* AgCu6 (110) (Immm, #71), 10.5 Å film: SG4 (remark: doubtful: it includes the strain energy of another functional's geometry) surface energy 1.50 J/m²
* SrTiSn3 (11-20) (P6_3/mmc, #194), 3.5 Å film: HISS work function 4.48 eV
* RhNi3 (100) (Pmmn, #59), 8.2 Å film: DFT (PBEsol) density of states within about 0.2 eV of the Fermi level 1.549 states/eV per atom, spin polarisation near the Fermi level -59.62 %, largest spin moment on one atom 0.872 μB
* Ba4RhAs (P-1): DFT-LDA density of states within about 0.4 eV of the Fermi level 0.594 states/eV per atom
* Cs2CuAuCl6 (I4/mmm, #139): r2SCANh calculated widest gap near the Fermi level 2.322 eV, calculated gap between filled and empty levels 0.729 eV
* BaLaAuTe3 (Cmcm): DFT (PBEsol) calculated widest gap near the Fermi level 0.733 eV, calculated gap between filled and empty levels 0.733 eV
* BaLaTe2 (11-20) (R-3m, #166), 4.6 Å film: DFT (PBEsol) surface energy 0.63 J/m²
* TaCr3S8 (R-3m, #166): BEEF-vdW density of states within about 0.4 eV of the Fermi level 0.512 states/eV per atom, spin polarisation near the Fermi level 80.20 %, largest spin moment on one atom 2.566 μB
* CsTiO6I (P312), (11-20) surface, 10.4 Å film: HSE06 hybrid DFT surface energy 0.50 J/m²
* Zr6GaAl (P-6m2), neutral Zr vacancy (site 1 of 2), 24-atom cell, from the pure elements: HSE06 hybrid DFT (remark: doubtful: it includes the strain energy of another functional's geometry) formation energy 2.03 eV
* Sc2In2Al2GaN7 (Cm, #8): PET-MAD-S 1.6+D3(BJ) (machine-learned potential) (remark: doubtful: the cell and its end members may not have kept one structure) energy of mixing from Sc2In2Ga3N7 and Sc2In2Al3N7 in the Cm structure 2.012 meV/atom
* NbO-type tungsten mononitride: DFT (PBEsol) density of states within about 0.2 eV of the Fermi level 0.288 states/eV per atom
* HfMoAs (P31m, #157), Ge at the As position (9-fold site), 1 in 9: PET-MAD-S 1.6 (machine-learned potential) substitution energy 0.52 eV
* Na2HgBr4 (Cmmm, #65), neutral vacant Br site (5-fold site), 28-atom cell: HSE06 hybrid DFT calculated widest gap near the Fermi level 2.049 eV, calculated gap between filled and empty levels 0.000 eV
* RbKAuP (P2_1/m, #11): DFT (PBEsol) calculated widest gap near the Fermi level 0.801 eV, calculated gap between filled and empty levels 0.801 eV
* Cu7Zn2, (10-10) slab, about 12 Å thick, with Ni for the outermost Cu: HISS calculated band gap 0.00 eV
* wolframite-type ferrous tungstate (001), 7.4 Å film: HSE06 hybrid DFT net magnetic moment 0.67 μB per atom
* HfNbS2Te2 (P2/m), sheet, 1 layer: rVV10 work function 4.80 eV
* ZrWCoSi2 (100) (I-4m2, #119), 7.5 Å film: HISS (remark: doubtful: it includes the strain energy of another functional's geometry) surface energy 2.56 J/m²
* ZrFe4P2 (P4_2/mnm, #136), O at the P position, 1 in 8: DFT (PBEsol) lattice constant a 6.803 Å, lattice constant c 3.512 Å, mean distance from the doped site to its 6 nearest neighbours 2.257 Å, change in volume per atom -0.172 %
* MoRu3Ni2 (010) (Amm2, #38), 4.0 Å film: DFT (PBEsol) surface energy 3.13 J/m²
* Fe2Co2Ni5Au3 (Cm, #8): EAM (force field) shear modulus (Hill average) 41.84 GPa, Young's modulus (Hill average) 114.3 GPa, highest zone-centre vibration of the computed cell 249.2 cm⁻¹, energy of mixing from FeCoNi4 and FeCoAu4 in the Amm2 structure -5.360 meV/atom, Poisson's ratio (Hill average) 0.366, longitudinal speed of sound in a polycrystal 4.012 km/s
* TaRhNi4 (F-43m, #216), neutral vacant Ta site, 24-atom cell: AM05 density of states within about 0.4 eV of the Fermi level 1.561 states/eV per atom, spin polarisation near the Fermi level -0.42 %, net spin moment of the cell 0.112 μB, largest spin moment on one atom 0.006 μB
* Mg2VI6 (P-31m, #162): DFT-LDA net magnetic moment 0.33 μB per atom